Simulation summary

[rev-vdW-DF2] the reaction CH3OH* → CH3O* + H* on Mo(110) precovered with 2.9 (CH3)3CN per nm², 1.75 nm² cell: O–H distance in the transition state, breaking bond = 1.14 Å, rigid-slab imaginary frequency at the first-order saddle point, given as a positive number = 605 cm-1, net QTAIM charge on the adsorbate in the transition state = -0.33 e, ZPE correction to Ea,fwd = -0.16 eV
[rev-vdW-DF2] *CHOH → *HCO + *H over Rh(100) (remark: further bonds break past the saddle): O–H distance in the transition state, breaking bond = 1.44 Å, rigid-slab imaginary frequency at the first-order saddle point, given as a positive number = 1114 cm-1, net QTAIM charge on the adsorbate in the transition state = -0.22 e, ZPE correction to Ea,fwd = -0.22 eV
[rev-vdW-DF2] the reaction H2O* → OH* + H* on Si-terminated IrSi(011) (axes b < a < c) precovered with 5.1 OH per nm², 1.57 nm² cell: O–H distance in the transition state, breaking bond = 1.60 Å, rigid-slab imaginary frequency at the first-order saddle point, given as a positive number = 434 cm-1, net QTAIM charge on the adsorbate in the transition state = -0.32 e, ZPE correction to Ea,fwd = -0.18 eV